First-principles data

r2SCAN+rVV10 run on HfGeO4 (I41/a) finished: phononic thermal conductivity κ_ph parallel to the crystallographic a axis at room temperature from the BTE at the r2SCAN level = 14.58 W/(m K), BTE-calculated b-direction phonon thermal conductivity κ_ph at room temperature in r2SCAN = 14.58 W/(m K), r2SCAN BTE lattice thermal conductivity along c at room temperature = 10.55 W/(m K), phonon mean free path at 50% cumulative lattice thermal conductivity at room temperature (BTE, r2SCAN) = 61.2 nm, mean κ_lat at room temperature with no phonon–isotope scattering (r2SCAN phonon BTE) = 13.37 W/(m K), r2SCAN BTE 4ph share of heat-carrying phonon scattering at room temperature = 2.0 %
r2SCAN run on monoclinic Cu3GaIn2S6 (C2, monoclinic) finished: phononic thermal conductivity κ_ph parallel to the crystallographic a axis at room temperature from the BTE at the r2SCAN level = 6.71 W/(m K), BTE-calculated b-direction phonon thermal conductivity κ_ph at room temperature in r2SCAN = 7.12 W/(m K), r2SCAN BTE lattice thermal conductivity along c at room temperature = 6.76 W/(m K), phonon mean free path at 50% cumulative lattice thermal conductivity at room temperature (BTE, r2SCAN) = 182.6 nm, mean κ_lat at room temperature with no phonon–isotope scattering (r2SCAN phonon BTE) = 6.87 W/(m K), r2SCAN BTE 4ph share of heat-carrying phonon scattering at room temperature = 15.4 %
r2SCAN run on Ga3SiCN3 (Pm) finished: phononic thermal conductivity κ_ph parallel to the crystallographic a axis at room temperature from the BTE at the r2SCAN level = 121.89 W/(m K), BTE-calculated b-direction phonon thermal conductivity κ_ph at room temperature in r2SCAN = 152.93 W/(m K), r2SCAN BTE lattice thermal conductivity along c at room temperature = 125.49 W/(m K), phonon mean free path at 50% cumulative lattice thermal conductivity at room temperature (BTE, r2SCAN) = 809.2 nm, mean κ_lat at room temperature with no phonon–isotope scattering (r2SCAN phonon BTE) = 143.00 W/(m K), r2SCAN BTE 4ph share of heat-carrying phonon scattering at room temperature = 3.0 %
r2SCAN+rVV10 run on BaMg5Bi4 (P-3m1) finished: phononic thermal conductivity κ_ph parallel to the crystallographic a axis at room temperature from the BTE at the r2SCAN level = 1.15 W/(m K), BTE-calculated b-direction phonon thermal conductivity κ_ph at room temperature in r2SCAN = 1.15 W/(m K), r2SCAN BTE lattice thermal conductivity along c at room temperature = 1.23 W/(m K), phonon mean free path at 50% cumulative lattice thermal conductivity at room temperature (BTE, r2SCAN) = 8.6 nm, mean κ_lat at room temperature with no phonon–isotope scattering (r2SCAN phonon BTE) = 1.19 W/(m K), r2SCAN BTE 4ph share of heat-carrying phonon scattering at room temperature = 14.0 %